{"compound": "InGa3P3Sb", "space_group": "P3m1", "method": "HSE12s", "calculated widest gap near the Fermi level [eV]": 0.379, "calculated gap between filled and empty levels [eV]": 0.379}
{"compound": "BaNiGe", "system": "(001) thin film, thickness ≈ 8 Å, indices referred to the ordered cell, Ga substituted for the outermost Ge", "method": "WC", "density of states within about 0.2 eV of the Fermi level [states/eV per atom]": 0.874}
{"compound": "Ti2Zn5Si(100) surface", "space_group": "Pbam", "system": "13.7-Å-thick slab", "method": "HSE06", "calculated band gap [eV]": 0.00}
{"compound": "Ti2NbIn", "space_group": "P4/mmm", "method": "HSE06", "remark": "doubtful: it includes the strain energy of another functional's geometry", "formation energy [eV per atom]": -0.18}
{"compound": "lithium niobite(11-20) surface", "space_group": "R3m", "system": "8.7-Å-thick slab", "method": "HSE06", "calculated band gap [eV]": 0.94}
{"compound": "IrNiCu4", "space_group": "P4/mmm", "method": "PBEsol", "bulk modulus [GPa]": 206}
{"compound": "MgPbSnSe3(11-20) surface", "space_group": "P3m1", "system": "4.1-Å-thick slab", "method": "revTPSS", "remark": "doubtful: it includes the strain energy of another functional's geometry", "surface energy [J/m²]": 0.21}
{"compound": "Ti2In5", "space_group": "P4/mbm", "system": "tantalum atom occupying a titanium lattice site (TaTi), 1 out of 8", "method": "AM05", "remark": "doubtful: it includes the strain energy of another functional's geometry", "substitution energy [eV]": 0.77}
{"compound": "Au3SbBi2(100) surface", "space_group": "Cmcm", "system": "6.8-Å-thick slab", "method": "AM05", "work function [eV]": 4.04}
{"compound": "Te2As2S", "space_group": "P-1", "system": "free-standing 2D crystal, 2L", "method": "rVV10", "cleavage energy [J/m²]": 0.40}
{"compound": "BeCdO2", "space_group": "I-42d", "system": "(110) surface, 6.5 Å film", "method": "HSE06", "calculated band gap [eV]": 3.20}
{"compound": "Sc3SiSe2", "space_group": "C2/c", "system": "neutral interstitial hydrogen atom (H_i), 36-atom host supercell, chemical potentials taken from the elemental phases", "method": "r²SCAN", "formation energy [eV]": 0.43}